Simulation summary

a-HfO$_2$ with OH coverage of 6.7 nm⁻², N atom (in C8H25N4Sn; bonded to 2 C and Sn) of reacted Sn(NMe2)4 (turned into C8H25N4Sn (with H from the slab, on Hf and O)), adsorbate coverage of 0.84 per nm²; r2SCAN on r2SCAN+rVV10 geometries (remark: one small patch, and a learned potential made the glass; other products may be lower); ground-state QTAIM charge of N: -1.32 e; final-state Bader charge of N, including the core-hole charge: -1.20 e; ΔN$_{Bader}$ of the adsorbate (core-hole state minus ground state, overestimates charge transfer): 0.15
pristine Ir(111), N atom (in H3N2; bonded to H and N, and to 2 Ir of the surface) of the adsorbed product of the step N2H4 → NHNH2* + H* (N2H4 dissociates at a bond to H), adsorbate coverage of 0.98 per nm²; r2SCAN on r2SCAN+rVV10 geometries (remark: the product may have lower forms); ground-state QTAIM charge of N: -0.71 e; final-state Bader charge of N, including the core-hole charge: -0.81 e; ΔN$_{Bader}$ of the adsorbate (core-hole state minus ground state, overestimates charge transfer): 0.72
bare C54-phase TiSi$_2$(001), N atom (bonded to 2 C and Si, and to Ti of the surface) of intact adsorbed SiMe2(NMe2)2, adsorbate coverage of 0.64 per nm²; r2SCAN on r2SCAN+rVV10 geometries (remark: the thin slab distorts; the surface is metastable, as it has a lower form; the hole is probably overscreened in this small cell); final-state Bader charge of N, including the core-hole charge: -1.30 e; ΔN$_{Bader}$ of the adsorbate (core-hole state minus ground state, overestimates charge transfer): 0.31
bare Rh(111), N atom (in C6H18N3Si; bonded to 2 C and Si) of reacted SiH(NMe2)3 (split into C6H18N3Si (on Rh) and H (on Rh)), coverage 1.01 per nm²; r2SCAN on r2SCAN+rVV10 geometries (remark: other products may be lower); ground-state QTAIM charge of N: -1.54 e